DFT results

## the aqueous equilibrium [Ni(H2O)6]²⁺ + HS⁻ ⇌ [Ni(HS)(H2O)5]⁺ + H2O, ligand, in any protonation state: sulfide
r²SCAN-D4/SMD//B3LYP-D4 with no outer waters results
remark: the same calculation in ωB97M-V/SMD missed its lab check; the method's mean absolute error on like measurements is 8.8 log units
log₁₀ K_bind (25 °C): 12.0

## Si(100)-(2×1), with one Cl on each dimer atom, B2H6 adsorbed, 1.18 nm² cell
optB88-vdW//r²SCAN+rVV10 results
remark: not checked against measurements
adsorption energy for molecular (undissociated) adsorption, negative if favorable: -0.25 eV

## Zn-Si co-doped h-BN-like AlN (8.33% Zn, 8.33% Si of cation sites), constrained to be planar, clamped to the wurtzite phase's (0001) plane at +2% biaxial strain, one quasi-random Al40Zn4Si4N48 cell
r²SCAN results
remark: not checked against measurements
unit-cell dimension a: 3.167 Å
cell length c: 4.359 Å

## NH2/NH-terminated amorphous Si3N4 (4.3 NH2/nm², 4.3 NH/nm²), reaction WF6 → WF5* + F* (opening one of the surface's Si-N bonds), 1.16 nm² cell, gas at 10 Pa
transition-state theory on r²SCAN+rVV10 results
remark: this method missed its lab check on sticking probabilities; a higher saddle may lie on the way; an unconfirmed saddle; its edge-sharing tetrahedra may be unusually reactive; one patch of a glass that a learned potential made; the slab has a lower form; with estimated vibrations
log10 of the backward rate constant (s⁻¹) at 250 °C: 2.5

## CCCH2CH(O)O* → CCCHCH(O)O* + H* on W(110)
r²SCAN+rVV10//rev-vdW-DF2 results
remark: not checked against measurements
energy change of the surface reaction, each species adsorbed on its own: 0.01 eV

## an extra Sb atom in amorphous WN, relaxed from the largest voids, mean over sites
r²SCAN results
remark: this method missed its lab check; a learned potential made the glass; a lower path may be missing; the glass settled further at some sites; single hops understate the barrier to diffusion
minimum migration energy for one hop: 2.51 eV
formation energy of the saddle-point configuration of the lowest-barrier hop, with μ_Sb = E(bulk Sb): 4.40 eV

## amorphous InGaZnO4 bearing 6.9 OH per nm², with adsorbed HCOOH, coverage 0.86 per nm², intact
rev-vdW-DF2//r²SCAN+rVV10 results
remark: not checked against measurements; one small patch, and a learned potential made the glass; the surface is metastable, as it has a lower form
adsorption energy E_ads (negative = exothermic): -1.02 eV

## initially bare GaN(10-10), after adsorbing 2.0 F per nm², 0.99 nm² cell
HSE06//r²SCAN+rVV10 results
Ev of the slab's upper half relative to E_vac: -7.54 eV
conduction band edge of the slab's upper half on the absolute (vacuum) scale: -5.62 eV

## hexagonal La2O3 in P-3m1, interstitial H next to interstitial H, in its lowest form at each charge
DD-r²SCAN results
remark: not checked against measurements
relaxation volume in charge state 0: 2.5 Å^3
slope of the defect formation energy versus biaxial strain in the (001) plane (tensile positive) for charge state 0: -50 meV/%
strain derivative of the defect formation energy for uniaxial stress along [100] (tensile strain positive), charge state 0, minimum over defect orientations: -20 meV/%
highest slope of formation energy vs. tensile strain among defect orientations, uniaxial stress along [100], charge 0: -4 meV/%

## a Si dangling bond (backed by three O) near the interface of SiO2 on Si(001) under 1.5% biaxial compression, 3.3 Å into the amorphous SiO2 from interface 2
HISS results
remark: one site in one model; one charge is only metastable; the same calculation in HSE06 missed its lab check
(0/-1) charge transition level above the Si VBM: 1.80 eV

## bare Si0.5Ge0.5(100), with buckled dimers (p(2×2)) versus amorphous SiO2 with 4.1 OH per nm², initial uptake of GeCl4 with no inhibitor, precursor at 10 Pa
transition-state theory on optB88-vdW//r²SCAN+rVV10 (no better than guessing on published processes) results
remark: r2SCAN+rVV10 missed its lab check on sticking probabilities; first steps on ideal surfaces, not a film's selectivity; one patch of a glass that a learned potential made; the reference surface relaxed to a lower form; the slab has a lower form; this approach missed its lab check on selectivity; uptake on SiO2 may be too high
log10 of the uptake rate on bare SiGe over that on SiO2 (400 °C): 5.6
log10 of the uptake rate on bare SiGe over that on SiO2 (500 °C): 5.0
log10 of the uptake rate on bare SiGe over that on SiO2 (600 °C): 4.6

## hydroxylated wurtzite ZnO(0001), with 5.6 bridging OH per nm², band of the bend of OH bonded to three Zn (the higher in wavenumber of 2 such; 9 modes per cell), 1.1 nm² cell
r²SCAN+rVV10 results
remark: not checked against measurements; the slab has an unscreened polarization field
surface-normal component of the infrared intensity per cell: 6.5 km/mol

## amorphous In-Ga oxide (In:Ga = 2:1), O atom (bonded to 2 In and 1 Ga; 2.56 Å from the defect) at an O vacancy holding one H (charge +1; as H on metal; the missing O was bonded to 1 In and 2 Ga; nearest metals Ga at 2.1 Å, Ga at 2.5 Å, In at 3.1 Å, Ga at 3.2 Å and Ga at 3.6 Å)
r²SCAN results
remark: not checked against measurements; a learned potential made the glass; without the cell's charged background, about 0.2 eV higher per unit of positive charge; with the core hole its sign may differ
initial-state contribution to the O 1s binding energy shift from the average over O atoms in the defect-free film: -0.07 eV
O 1s binding energy shift in the initial-state approximation, relative to the same atom without the defect: -0.08 eV

## the reaction Al(C2H5)3* + TiCl4* → Al(C2H5)3Cl* + TiCl3* on Al-terminated γ-TiAl(110)
harmonic transition-state theory on optB88-vdW//rev-vdW-DF2 results
remark: the same calculation in rev-vdW-DF2 missed its lab check on barriers
log10 of the forward rate constant in s⁻¹ at 200 °C, per site at unit coverages: 3.1
log10 of the forward rate constant in s⁻¹ at 300 °C, per site at unit coverages: 5.0
log10 of the forward rate constant in s⁻¹ at 400 °C, per site at unit coverages: 6.3
log10(k_rev/s⁻¹) at 300 °C, per site at unit coverages: 6.1

## the gas-phase dissociative electron attachment e⁻ + SiMe2Cl → SiMeCl + CH3⁻
B2GP-PLYP-D3(BJ)//ωB97X-D3(BJ) results
remark: not checked against measurements
thermochemical onset at 0 K: 2.45 eV

## amorphous mixed oxide of indium, gallium and zinc in the atomic proportions 3:2:1, O atom (bonded to 2 In and 2 Ga; 3.69 Å from the defect) at an O vacancy holding one H (charge +1; as H on metal; the missing O was bonded to 3 In and 1 Ga; nearest metals In at 1.9 Å, In at 2.2 Å, In at 2.6 Å, Ga at 2.7 Å and In at 3.8 Å)
r²SCAN results
remark: such values missed their lab check; a learned potential made the glass
nuclear quadrupole coupling constant C_Q of ¹⁷O: 2.35 MHz
asymmetry parameter η of the electric field gradient tensor: 0.77